Cr substituting for Mo in Mo2Si (I4/mcm) (1 in 16) was studied in BEEF-vdW, where its electronic density of states near the Fermi level (within about 0.4 eV) equals 0.795 states/eV per atom.
Within r2SCAN-L, a neutral I vacancy in Cs2NbCl4I2 (I4/mmm) (36-atom cell) is found to have an electronic density of states near the Fermi level (within about 0.4 eV) of 0.846 states/eV per atom.